First-principles data

- scandium vanadium indium carbide (Sc2VInC) (No. 123): r²SCAN Im ε_inter at ħω = 0.5 eV 13, Im ε_inter at ħω = 0.75 eV 16, Im ε_inter at ħω = 1 eV 18, Im ε_inter at ħω = 1.25 eV 23, Im ε_inter at ħω = 1.5 eV 22, Im ε_inter at ħω = 2 eV 18
- barium aluminum telluride (BaAl2Te4) (No. 87): HSE theoretical min. direct gap 2.83 eV, theoretical Eg^SOC 2.16 eV, theoretical minimum direct band gap with spin-orbit coupling 2.74 eV
- iron cobalt aluminum silicide (FeCoAlSi) (No. 216): r²SCAN reflectance at 450 nm 42 %, reflectance at 550 nm 48 %, reflectance at 633 nm 49 %, reflectance at 650 nm 48 %
- Pd (palladium) (No. 166): r²SCAN reflectance at 450 nm 67 %, reflectance at 550 nm 68 %, reflectance at 633 nm 70 %, reflectance at 650 nm 71 %
- intermetallic HfPt2Al3 (No. 26): r²SCAN ρ × λ (worst axis) 26.2 ×10⁻¹⁶ Ω m²
- intermetallic MnPt6Zn5 (No. 65): r²SCAN ρ × λ (worst axis) 23.0 ×10⁻¹⁶ Ω m²
- barium magnesium gold antimonide (Ba2MgAu3Sb4) (No. 115): r2SCAN+rVV10 DOS at the Fermi level 0.13 per eV per atom
- intermetallic BaRuGa3 (No. 221): r²SCAN C11 207 GPa, C12 19.3 GPa, C44 28.7 GPa